Compound & Space group & System & Functional & Remark & Result \\
\hline
SnSi3Ge4 & P-4m2 & +1.6% uniaxial strain along [001] & GFN1-xTB (tight binding) & - & strain energy per atom 1.261 meV/atom; uniaxial stress (+ tensile, − compressive) 1.051 GPa \\
InGaBi2 & P-4m2 & - & PBE+D3(BJ) & - & calculated band gap 0.00 eV \\
rorisite (CaFCl) & P4/nmm & - & PBE0@PBE & - & calculated band gap 8.20 eV \\
Hg2LiSi2 & P4/mbm & - & rSCAN & - & near-Fermi-level density of states (DOS, window half-width ≈ 0.2 eV) 0.366 states/eV per atom \\
ordered HgS0.5Se0.5 & P3m1 & - & PBEsol & without LO-TO splitting & highest-frequency Γ mode without LO–TO splitting 243 1/cm \\
TaSbO5 & Pmma & at 8 GPa & PBEsol & - & calculated min. direct gap 1.092 eV \\
K2NaCl3 & P-3m1 & +2.4% biaxial strain in the (0001) plane, other dimensions held & HSE06@PBE & - & calculated min. direct gap 6.066 eV \\
TiMg2GeO6 & R3 & +1% uniaxial strain along [0001], other dimensions held & LDA & - & calculated min. direct gap 3.306 eV \\
NiCrMgO4 & Pmmn & - & r2SCAN & - & largest local spin magnetic moment μ_spin 2.720 μB \\
ordered W0.5Mo0.5Se2 & - & two-dimensional crystal, on the lattice of WMoS4 & PBE & - & IP 5.05 eV \\
ordered Cd0.8Hg0.2S & Imm2 & - & Stillinger-Weber (force field) & - & Voigt–Reuss–Hill shear modulus 37.66 GPa; E_VRH 94.08 GPa \\
TiMg7 & P-6m2 & +1.5% biaxial strain in the (0001) plane & PBE & - & near-Fermi-level density of states (DOS, window half-width ≈ 0.2 eV) 0.644 states/eV per atom; spin polarisation of the electronic states near the Fermi level 7.84 %; largest local spin magnetic moment μ_spin 1.017 μB; strain energy per atom 2.736 meV/atom; mean in-plane stress (negative in compression) 1.375 GPa \\
ordered ZnS0.5Se0.5 & P3m1 & +3% uniaxial strain along [11-20] & PET-OMat-S (machine-learned potential) & - & volume 22.2 Å³/atom \\
PbSn4S5 & I4/mmm & - & PBEsol & without LO-TO splitting & highest-frequency Γ mode without LO–TO splitting 219 1/cm \\
ZnCoFeSi & F-43m & - & SCAN & - & net spin moment 1.02 μ_B/atom \\
Si3CSn2 & P3m1 & - & PBEsol & - & volume 20.7 Å³/atom \\